compound, symmetry, system, method, remark, result
InGaAsSb, Pmn21, -, GGA-PBEsol, -, calculated gap between filled and empty levels 0.000 eV
Cu2ZnGeTe4, "I-42m, No. 121", -, HISS, -, calculated gap between filled and empty levels 0.822 eV
In2Ga2PSb3, P3m1, "neutral Ga vacancy (next to 1 P and 3 Sb), 32-atom cell", DFT-LDA, -, calculated gap between filled and empty levels 0.000 eV
In3GaSe4, R3m, "neutral Se vacancy (site 3 of 4), 32-atom cell", PBEsol+D3, -, calculated gap between filled and empty levels 0.126 eV
Ni2InTaO6, "R3, No. 146", "N_O (site 1 of 2), site fraction 1/24", r²SCAN+rVV10, -, calculated gap between filled and empty levels 0.629 eV
AcHgO6I, P312, "neutral I interstitial, 27-atom cell", sX-LDA, -, calculated gap between filled and empty levels 1.050 eV; net spin moment of the cell 1 μB; largest spin moment on one atom 0.575 μB
Cs2ReFBr5, "I4mm, No. 107", "V_Br^× (site 1 of 2), 36-atom host supercell", HSE, not the ground state, calculated gap between filled and empty levels 1.514 eV; net spin moment of the cell 13 μB; largest spin moment on one atom 3.378 μB
Ag2ZnSnS4, I-42m, "Nb substituting for Ag, 1 in 10", GGA-PBEsol, -, calculated gap between filled and empty levels 0.000 eV
In4NAs3, "P21, No. 4", "V_In^× (site 2 of 4), 32-atom host supercell", SCAN+rVV10, -, calculated gap between filled and empty levels 0.000 eV
InGa3AsSb3, "Pmm2, No. 25", "As_Sb^× (site 3 of 3), 32-atom host supercell", DFT-LDA, -, calculated gap between filled and empty levels 0.000 eV
In4GaAs3Sb2, "Cm, No. 8", "V_In^× (site 1 of 4), 30-atom host supercell", GGA-PBEsol, -, calculated gap between filled and empty levels 0.000 eV
WMo3Se8, P-6m2, "Sc substituting for W, 1 in 4", M06-SX, -, calculated gap between filled and empty levels 0.000 eV; net spin moment of the cell 1 μB; largest spin moment on one atom 0.227 μB